First-principles data

Compound, Symmetry, System, Functional, Energy of formation [eV]
In4PAsSb2, P-4m2, "neutral As-on-P antisite, 32-atom cell, from the pure elements", SevenNet-l3i5 (machine-learned potential), -0.11
tetragonal Ba2Pd3AgSb4, "P-4m2, tetragonal", "neutral Ba self-interstitial (Ba_i), 30-atom cell, chemical potentials of the pure elements", DFT (r2SCAN), 3.21